First-principles data

## MgO in Fm-3m, no. 225, Br substitutional on O, net charge +1 e
r2SCAN results
off-center displacement of Br: 0.00 Å